DFT results

We ran r²SCAN on CsPrSiO4 (P2_1/m, no. 11) and found that its formation enthalpy is -3.06 eV/atom.
We ran r2SCAN+rVV10 on BaPd2GeSe4 (I-42m, no. 121) and found that its compression modulus is 61 GPa.
We ran r²SCAN on the La-Cu-Zn-Al compound LaCu2ZnAl (I-4m2, no. 119) and found that its 5d-projected electron count per La site in the occupied bands is 2.4, its DOS-weighted average of E − EF over occupied La 5d states is -2.19 eV, its 4f-projected electron count per La site in the occupied bands is 0.2, its DOS-weighted average of E − EF over occupied La 4f states is -1.58 eV, its 3d-projected electron count per Cu site in the occupied bands is 9.7 and its DOS-weighted average of E − EF over occupied Cu 3d states is -3.26 eV.
When In3SCl7 (P3m1) is calculated with r2SCAN+rVV10, the mean Bader basin volume V_Bader of In is 14.0 Å3, the mean Bader basin volume V_Bader of S is 28.6 Å3 and the mean Bader basin volume V_Bader of Cl is 29.9 Å3.
When ScIr3Si7 (scandium iridium silicide) (R-3c, no. 167) is calculated with HSE06, the calculated E_gap with SO coupling is 0.00 eV.
When Y5Ge3 (yttrium germanide) (I4/mcm, no. 140) is calculated with r²SCAN, the mean-field ordering temperature is 47 K and the Curie-Weiss temperature θCW is 39 K.
When the Ni-Pt compound Ni7Pt (Fm-3m, no. 225) is calculated with r²SCAN, the ε2 at 3 eV excluding the intraband (Drude) term is 9.7 and the ε2 at 5 eV excluding the intraband (Drude) term is 5.0.
When the Mg-Zn-In compound Mg8Zn2In (Immm, no. 71) is calculated with r²SCAN, the color coordinate L* is 92, the CIELAB a* is 0.00, the colour coordinate b* is -1 and the colour coordinate C* (CIELAB) is 1.
We ran r²SCAN on Y3MgN (yttrium magnesium nitride) (Pmmm, no. 47) and found that its ε2 at 3 eV excluding the intraband (Drude) term is 6.1 and its ε2 at 5 eV excluding the intraband (Drude) term is 6.4.
When the Tb-Co-Ga compound TbCoGa5 (P4/mmm, no. 123) is calculated with r²SCAN, the mean atomic volume is 16.9 A^3/atom.
We ran r2SCAN+rVV10 shifted to the HSE06 gap on stannite Cu2CdSiTe4 (I-42m) and found that its static index of refraction (electronic only) is 3.12, its high-frequency dielectric constant is 9.72, its n at 589 nm is 3.79, its long-wavelength Δn is 0.098, its refractive-index anisotropy at 589 nm is 0.194 and its direct absorption onset at α = 1 μm⁻¹ is 1.37 eV.
We ran r²SCAN on MnInAlS4 (manganese indium aluminum sulfide) (Imma, no. 74) and found that its total magnetic moment per atom is 0.00 μB per atom.
When the Ba-Au compound Ba6Au5 (Immm, no. 71) is calculated with r²SCAN, the color coordinate L* is 69, the CIELAB a* is -2, the colour coordinate b* is 14 and the colour coordinate C* (CIELAB) is 14.
When the Hf-Ir-Pd compound HfIr2Pd (P4/mmm, no. 123) is calculated with r²SCAN, the elastic constant C11 is 411 GPa, the elastic constant C12 is 172 GPa, the elastic constant C13 is 205 GPa, the elastic constant C33 is 386 GPa, the elastic constant C44 is 181 GPa and the elastic constant C66 is 174 GPa.
We ran r2SCAN+rVV10 on Na2PbBiCl8 (sodium lead bismuth chloride) (P2/m, no. 10) and found that its Bi–Cl nearest-neighbor distance is 2.65 Å, its Pb–Cl nearest-neighbor distance is 2.66 Å and its Na–Cl nearest-neighbor distance is 2.69 Å.
When Sr2ZnO3 (strontium zinc oxide) (Pnma, no. 62) is calculated with r2SCAN + SOC, the spin-orbit-induced spin splitting in the valence band is 0.00 meV, the valence-band spin-splitting strength αv is 0.00 eV Å, the spin splitting of the conduction band is 0.00 meV and the CB spin-splitting coefficient α is 0.00 eV Å.